* gaseous BH(OMe)⁻, anion of: hydrido(methoxo)boron: ωB97M-V//ωB97X-D3(BJ) spin multiplicity of the lowest electronic state 1
* gas-phase reaction HfCpCl3 + Si(OH)(OSiH3)3 → Hf(OSi(OSiH3)3)Cl3 + CpH, second reactant: a molecular model of a lone silanol; surface modeled: silica: r²SCAN-D4//ωB97X-D3(BJ) (remark: not checked against measurements; another of the model's groups binds in the highest saddle, which may lie too low) singlet TS enthalpy relative to isolated reactants (T = 298 K) 32.1 kJ/mol
* initially bare anatase TiO2(101), after replacing 5.2 O per nm² by 2 F each, removal of one surface atom as TiF4(g), 1.16 nm² cell: r²SCAN+rVV10 (remark: not checked against measurements; an upper bound) lowest-energy removal cost among the sites examined, any ligands taken off the surface 3.57 eV
* gas-phase DEA reaction e⁻ + PbS → Pb⁻ + S: CCSD(T)//ωB97X-D3(BJ) (remark: not checked against measurements) 0 K thermochemical threshold energy 3.27 eV
* prereaction complex for Si(CH3)3(OCH3)(g) + HOSiH2OSiH2OH(g) → Si(CH3)3(OSiH2OSiH2OH)(g) + CH3OH(g), singlet; path: proton relay through the neighboring OH; second reactant: a molecular model of a pair of neighbouring silanols; surface modeled: silica: ωB97X-D3(BJ) H–O bond order (Mayer) for the shorter of the bonds formed in the reaction 0.06, H–O bond length (longer bond formed by the reaction) 3.13 Å, Mayer bond order of the longer H-O bond formed in the reaction 0.00
* cubic Ta (Im-3m), Mn interstitial migration: DFT (r2SCAN) (remark: this method missed its lab check; a lower path may be missing) highest saddle-point energy relative to the substitutional solute 3.14 eV
* monoclinic ZrO2, C–H complex (C_O–H_i), S = 1/2 center of charge 0 and roughly C1 symmetry, on the O site coordinated by 3 Zr at 2.09 Å on average: DD-PBE0 on HSE06 geometries (remark: this charge is never the stable one) summed spin population Σρ(C) 0.68 electrons, summed spin population Σρ(H) 0.06 electrons, summed spin population Σρ(O) 0.18 electrons, summed spin population Σρ(Zr) 0.08 electrons
* amorphous In-Ga-Zn-O (In:Ga:Zn = 1:3:2), H atom (of a hydroxyl; nearest O at 0.966 and 2.20 Å; its O has Ga at 1.89 Å (which has 4 O), Zn at 2.19 Å (5 O)) at interstitial H (charge -1; as a hydroxyl; nearest metals Ga at 2.4 Å, Zn at 2.7 Å, Ga at 2.9 Å, In at 3.1 Å and In at 3.2 Å): DFT (r2SCAN) (remark: such values missed their lab check, which had only other elements; a learned potential made the glass; metals trap two of the electrons, and in HSE06 such forms are almost never as stable as charge +1; includes a lasting rearrangement of the glass) electric quadrupole coupling constant C_Q of the ²H nucleus 0.302 MHz, asymmetry ηQ of the quadrupole coupling tensor 0.04